Simulation summary

r2SCANh predicts that triclinic BeIn₇V₇O₃₂S (space group #1) has a calculated VBM–CBM gap of 4.40 eV.